HSE06 hybrid DFT run on F_O defect in a-Ga-Zn-O (Ga/Zn = 5/1), at an O position whose bonds measured 1.90 and 1.92 Å to Ga and 2.01 and 2.12 Å to Zn before the defect was created (remark: a learned potential made the glass; not checked against measurements; one site in one model; includes a lasting rearrangement of the glass) finished: reaction energy of filling the O vacancy (negative if favourable) (from ½F2, charge 0 when empty and +1 when filled, Fermi level at the conduction band minimum) = -4.28 eV
PBEsol + non-self-consistent spin-orbit coupling on rescaled r²SCAN geometries run on NbP (niobium phosphide) (I4_1md), substrate-free layer, 0.67 nm thick, parallel to the (100) plane, thickness: 4 atomic layers, top-side adsorbate: ordered Cl at 2.6 atoms/nm², temperature: 300 K, transport direction: [010] (remark: not checked against measurements) finished: ballistic conductance per width (Fermi level shifted by -0.2 eV) = 3.72 G₀/nm, ballistic conductance per width (Fermi level shifted by -0.1 eV) = 3.40 G₀/nm, ballistic conductance per width (Fermi level shifted by +0.1 eV) = 3.71 G₀/nm, ballistic conductance per width (Fermi level shifted by +0.2 eV) = 2.75 G₀/nm
r²SCAN+rVV10 run on pristine copper (100) substrate, O atom (bonded to H and C, and to Cu of the surface; donating an H bond to O) of intact adsorbed hexafluoroacetylacetone (enol), surface coverage 0.99 nm⁻² finished: bond length O-H = 0.99 Å, bond length O-C = 1.44 Å, bond length O-Cu (to the surface) = 2.08 Å, hydrogen-bond length from H to its acceptor (donated to O) = 1.73 Å, height above the adsorbate-free surface's top heavy atom = 2.0 Å
r2SCAN meta-GGA run on Ir (iridium) (Fm-3m), Al_Ir–F_Ir pair (with F off-center), separated by 1.81 Å, their lattice sites by 2.72 Å, no host atom adjacent to both, 2 Ir around F, 108-site supercell finished: shortest F-Ir distance = 2.21 Å, displacement of F off the lattice site = 1.18 Å
LC-ωPBE-D3(BJ)/SMD//B3LYP-D4 run on aqueous cleavage of the Si-O bond of Si(C(CH3)3)(CH3)2-OSiH3 (a cluster model of a silylated oxide or low-k film) by acid hydrolysis with H3O⁺, direct reaction in 1 M etchant without forming an adduct, 3 extra explicit solvent waters (remark: this method missed its lab check; probably too high, as the hydronium must stay beside the bond) finished: Gibbs energy of the reactant complex relative to the separated reactants (25 °C) = 35.5 kJ/mol, Gibbs energy of the transition state relative to the separated reactants (Si-O forms, Si-O breaks and H transfer, 25 °C) = 114.7 kJ/mol, Gibbs energy of the product complex relative to the separated reactants (25 °C) = 50.7 kJ/mol
r2SCAN meta-GGA run on NbAl3 (niobium trialuminide) (I4/mmm), vacancy-assisted lanthanum migration, on the Al sublattice, in a pair with one Al vacancy finished: Bader charge of La (in the lowest state) = 0.75 e, magnetic moment of La (in the lowest state) = 0 μB, relaxation volume (in the lowest state) = 11.8 Å³, shortest La-Nb distance (in the lowest state) = 2.70 Å, shortest La-Al distance (in the lowest state) = 2.92 Å
LAK on r²SCAN geometries run on amorphous In-Zn mixed oxide with a molar In-to-Zn ratio of 1:5, Zn atom (bonded to 4 O at 1.97 to 2.06 Å), quenched structure 5, no defects (remark: such values missed their lab check; a learned potential made the glass) finished: quadrupole coupling C_Q of ⁶⁷Zn = -7.8 MHz
HSE06 hybrid DFT run on rock-salt magnesium oxide, nickel at the magnesium position (Ni_Mg), spin state with total moment 0 μB for defect charge +2 and 1 μB for defect charge +1 (remark: such barriers missed their lab check, and real ones can be far lower) finished: classical capture barrier from the configuration-coordinate curves (hole capture at charge +1) = 0.11 eV, Marcus capture barrier (hole capture at charge +1) = 0.11 eV
r2SCAN meta-GGA run on anatase titanium dioxide (I4_1/amd), aluminum–nitrogen complex (Al_Ti–N_O), charge +4, C1 symmetry, atom: the defect's N, with 2 O and 1 Ti as neighbours (remark: the structure may be metastable in r2SCAN) finished: single-atom (Einstein) wavenumber (stiffest axis, with all other atoms held) = 1049 cm-1, single-atom (Einstein) wavenumber (middle axis, with all other atoms held) = 1000 cm-1, single-atom (Einstein) wavenumber (softest axis, with all other atoms held) = 305 cm-1
ωB97M-V//ωB97X-D3(BJ) run on the gas-phase dissociative ionization e⁻ + SeMe(NEt2) → SeMe + NEt2⁺ (rearranged) + 2 e⁻ (remark: not checked against measurements) finished: thermochemical threshold energy at 0 K = 7.04 eV
r2SCAN meta-GGA run on amorphous In-Zn oxide (In:Zn = 1:2), O atom (bonded to 1 In and 3 Zn; 3.67 Å from the defect) at interstitial H (charge +1; as a hydroxyl; nearest metals Zn at 2.4 Å, Zn at 2.5 Å, Zn at 2.5 Å, In at 2.6 Å and Zn at 2.6 Å) (remark: such values missed their lab check; a learned potential made the glass) finished: quadrupole coupling C_Q of ¹⁷O = -2.15 MHz, field-gradient asymmetry η = 0.63
ωB97M-V//ωB97X-D3(BJ) run on gaseous Ru(CO)2(tBu-dad), name: dicarbonyl(1,4-di-tert-butyl-1,4-diazabutadiene)ruthenium (remark: not checked against measurements) finished: anion vertical detachment energy = 1.83 eV
rev-vdW-DF2//r²SCAN+rVV10 run on a-SiO2 with F at an areal density of 4.1 × 10¹⁴ cm⁻², etch step (*O)3SiF + FNO(g) → (*O)2SiF2 + *ONO (FNO breaking the Si-O back bond), 1.45 nm² slab cell, reaction at the Si with starting bonds of 1.56 Å to F and 1.61, 1.62 and 1.64 Å to O, of which the 1.64 Å one is cleaved (remark: r2SCAN+rVV10 missed its lab check on barriers; a lower path may exist; one patch of a glass that a learned potential made; one site of one small amorphous model; the surface is metastable, as it has a lower form) finished: activation barrier (from the adsorbed state) = 0.64 eV, transition-state energy (relative to the separated reactants) = 0.33 eV, reverse barrier = 1.57 eV, overall barrier (largest rise from any state to a later one) = 0.64 eV
HISS run on baddeleyite (zirconia), selenium at the oxygen position (Se_O), 3-fold Zr-coordinated O site, mean distance 2.09 Å, total magnetic moment 1 μB for q = +3 and 0 μB for q = +2 (remark: it has rearranged away from the named sites; one charge is never the lowest (negative U); the host also self-traps holes; such values missed their lab check) finished: vertical emission energy if radiative (hole capture at charge +2) = 0.75 eV, vertical photoionization energy (hole release from charge +3) = 2.94 eV
r²SCAN + transition-state theory with r²SCAN vibrations run on the Si vacancy on Si-terminated ThSi2-type LaSi2(101), ideal cut (remark: this method missed its lab check on pure metals' adatoms; its lowest form is 2 × Si vacancy plus Si adatom; a lower form of the defect may exist; may not be converged with the cell's size; uses lower magnetic states in which it wasn't relaxed; another, rearranged cut of this plane is lower; this ideal face wouldn't be stable in equilibrium) finished: log10 of the defect's own diffusion coefficient in cm²/s at 300 °C (along [010]) = -13.5
r²SCAN+rVV10 run on Ca-Si co-doped h-BN-like GaN (8.33% Ca, 8.33% Si of cation sites), constrained to be planar, εxx = εyy = 0% referred to the wurtzite phase's (0001) plane, one SQS realization, Ga40Ca4Si4N48 finished: effective coordination number of Ga = 3.2, mean bond length of Ga = 1.861 Å, effective coordination number of Ca = 4.2, mean bond length of Ca = 2.177 Å, effective coordination number of Si = 3.5, mean bond length of Si = 1.745 Å